LAK on r²SCAN geometries run on amorphous In-Zn oxide (In:Zn = 1:1), In atom (bonded to 5 O at 2.01 to 2.36 Å), defect-free, quenched sample 4 (remark: such values missed their lab check, which had only other elements; a learned potential made the glass) finished: ¹¹⁵In nuclear quadrupole coupling constant (C_Q) = -408 MHz
harmonic transition-state theory on r²SCAN+rVV10//rev-vdW-DF2 run on bond scission of adsorbed CH₃C(O)CHC(CH₂)O that gives CH₂C(O)CHC(CH₂)O* and H* on molybdenum (321) (remark: the same calculation in rev-vdW-DF2 missed its lab check on barriers) finished: log10(kf/s⁻¹) at 200 °C = 7.8, log10(kf/s⁻¹) at 300 °C = 8.6, log10(kf/s⁻¹) at 400 °C = 9.2, log10 of the reverse reaction rate per site in s⁻¹ at unit coverages and 300 °C = 3.9
r²SCAN run on hydrogen interstitial defect in amorphous In-Ga-Zn oxide of metal composition In:Ga:Zn = 10:1:1, EF at CBM, ½H₂ as reference state, 177-atom structure no. 5 (remark: a learned potential made the glass; the activation energy is too high, to judge by measurements) finished: sum of the lowest formation energy and the long-range migration barrier, charge +1 = -0.44 eV
ωB97M-V//ωB97X-D3(BJ) run on dissociation of gaseous SiH₂FCl⁺ into SiH₂F and Cl⁺ (remark: not checked against measurements) finished: E_diss at 0 K = 6.39 eV
ωB97M(2)//PBE0-D3(BJ) run on the gas-phase reaction Mn(iPr-amd)2 + HF → MnF(iPr-amd) + HiPr-amd, iPr-amd: N,N'-diisopropylacetamidinato (remark: not checked against measurements) finished: ΔH(298 K) of reaction = 4.2 kJ mol⁻¹
HSE06 on r²SCAN geometries run on In-Ga-Zn oxide (amorphous, 4:1:1 metal atomic ratio), In atom (bonded to 6 O at 2.06 to 2.43 Å) (the higher in coupling of 2 such), pristine structure from quench run 3 (remark: such values missed their lab check, which had only other elements; a learned potential made the glass) finished: ¹¹⁵In nuclear quadrupole coupling constant (C_Q) = 332 MHz
LAK + Boltzmann transport run on (110) face of CsCl-type RhAl with an isolated F adatom in each surface cell, lateral cell area of 100 Å² (remark: the same calculation in r2SCAN missed its lab check on pure metals; a wider cell would probably scatter more) finished: diffuse scattering fraction 1 - p (0 for specular scattering) = 0.169, resistivity increase due to surface scattering times film thickness, per surface, for thick films, averaged over the direction of current flow = 4.96 μΩ cm nm, Δρ·d per surface, thick-film limit, I ∥ [001] = 4.06 μΩ cm nm, Δρ·d per surface, thick-film limit, I ∥ [11̄0] = 6.07 μΩ cm nm, σd (diffuse scattering, per defect) = 7.0 Å², excess ρ·t over the clean surface for a normalized defect density of 1 nm⁻² = 2.05 μΩ cm nm
ωB97M-V without VV10//ωB97X-D3(BJ) run on gaseous TiF3Cl, name: chlorotrifluorotitanium (remark: not checked against measurements) finished: static electronic polarizability (αxx + αyy + αzz)/3 = 7.10 Å³